{"formula": "RuO* → Ru* + O* on Ru(10-15)", "xc": "RPBE//rev-vdW-DF2", "barrier height from the adsorbed reactant to the transition state [eV]": 0.81}